We ran HISS on P replacing O in monoclinic hafnium(IV) oxide (P21/c) (3-fold Hf-coordinated O site, mean distance 2.08 Å, total magnetic moment 1 μB for q = +2 and 0 μB for q = +1, metastable configuration for q = +1) (remark: it has rearranged away from the named sites; one charge is never the lowest (negative U); the host also self-traps holes; such values missed their lab check) and found that its vertical luminescence energy for valence-band hole capture, initial defect charge +1 is 2.17 eV and its vertical photoionization energy for hole emission from charge state +2 is 4.26 eV.
We ran scalar-relativistic r2SCAN on the iron–tellurium neutral-atom pair in isolation (lowest-lying state found, central collision (b = 0), energy in the centre-of-mass frame) (remark: not checked against measurements) and found that its minimum approach distance at an energy of 1 eV is 1.826 angstrom, its minimum approach distance at an energy of 3 eV is 1.748 angstrom, its minimum approach distance at an energy of 10 eV is 1.590 angstrom, its minimum approach distance at an energy of 30 eV is 1.376 angstrom, its minimum approach distance at an energy of 100 eV is 1.105 angstrom and its minimum approach distance at an energy of 300 eV is 0.862 angstrom.
When a Si–N defect pair (Si_Ge–N_Ge) in α-germanium (at the measured lattice, charge 0, Cs symmetry, local vibrational mode: the 5th highest of 5) is calculated with DFT-r2SCAN, the harmonic wavenumber ν̃ is 334 cm-1, the harmonic frequency ω with nitrogen-15 substituted for the defect's nitrogen-14 atom is 333 cm-1 and the harmonic wavenumber for ²⁸Si → ³⁰Si isotopic substitution at the Si atom of the defect is 328 cm-1.
When the reaction Zn-O-H* + Hf(NMe2)4 → Zn-O-Hf(NMe2)3* + HNMe2 (next cycle's ligand exchange; following O-H* + ZnMe2 → O-ZnMe* + CH4 and then O-ZnMe* + H2O → O-Zn(OH)* + CH4; the grafted Zn is bonded to one O and one OH of the surface) on α-cristobalite SiO2(101) with 4.9 single silanols per nm² (1.63 nm² cell) is calculated with r2SCAN+rVV10 (remark: this method missed its lab check on barriers; a barrierless path may exist; a lower path may exist), the activation energy from the adsorbed state is 0.46 eV, the transition-state energy relative to the separated reactants is -1.61 eV, the reverse reaction barrier relative to the adsorbed product state is 1.21 eV and the effective energy barrier including the desorption step (largest climb from any state to any later state) is 1.31 eV.